Simulation summary

The (001) facet of tantalum vanadium carbide (Ta2VC3) [Immm, no. 71] (film 18.6 angstroms in thickness) was studied in GGA-PBE, where its density of states within about 0.2 eV of the Fermi energy equals 0.534 states/eV per atom. the Ge4Si2Ta3 (001) surface [C2, no. 5] (film 13.4 angstroms in thickness) was studied in r²SCAN, where its density of states within about 0.2 eV of the Fermi energy equals 0.596 states/eV per atom.